Calculated properties

Compound; Symmetry; Case; Method; Result; expt.
monoclinic V2MnO6; No. 12; pressurized to 4 GPa; PBE; largest atomic spin magnetic moment 4.173 μB; -
GaTe; -; 2D sheet; MS2; ionization potential 5.50 eV; -
monoclinic Al2Ga4P3As3; No. 8; -; PBE; me* 0.09 m0; -
trigonal AlIn2PSb2; No. 156; pressurized to 2 GPa; PET-OMat-S (machine-learned potential); volume 29.7 Å³/atom; -
SnCoO2; Pmmm; -; LDA (VWN); net magnetic moment μ 0.00 μ_B/atom; -
anatase HfO2; I41/amd; -1% biaxial strain in the (001) plane; PBE; "length of lattice vector a 3.965 Å; lattice parameter c 10.71 Å; calculated density 8.299 g/cm³; nearest-neighbor distance averaged over all atoms 2.053 Å; shortest center-to-vertex distance in the O coordination polyhedron 2.053 Å; longest O–X distance (X = first-shell neighbor) 2.146 Å"; unstrained HfO2 (phase not stated): density = 10.108 g/cm³ (X-ray diffraction)
B2 FeV; -; -; PBEsol; "length of lattice vector a 2.838 Å; calculated density 7.755 g/cm³; nearest-neighbor distance averaged over all atoms 2.458 Å; shortest center-to-vertex distance in the Fe coordination polyhedron 2.458 Å; longest Fe–X distance (X = first-shell neighbor) 2.458 Å"; a = 2.91 Å (CsCl type)
orthorhombic Ni6Pd3PtMn2; No. 25; -; PBE; volume 12.9 Å³/atom; -
P2Te3; P21/c; -; PBE+D3(BJ); formation energy 0.19 eV per atom; -
tetragonal ordered Hg0.25Zn0.75S; No. 115; -; PBEsol; theoretical bandgap energy 1.10 eV; -
HfGeO4; I41/a; -1.5% biaxial strain in the (001) plane; PET-OMAD-S+D3(BJ) (machine-learned potential); "strain-induced change in total energy 7.224 meV per atom; average of the two in-plane principal stresses (tension taken as positive) -7.768 GPa"; -
L12 MnNi3; No. 221; -; PBEsol; "density of electronic states g(E) within roughly 0.2 eV on either side of the Fermi level 1.140 states/eV per atom; mean Fermi speed 2.382 10⁵ m/s; spin polarisation of the electronic states near the Fermi level 11.64 %; largest atomic spin magnetic moment 3.063 μB"; ordered moment = 3.15 μB (for Mn, atomically ordered alloy, approximate value)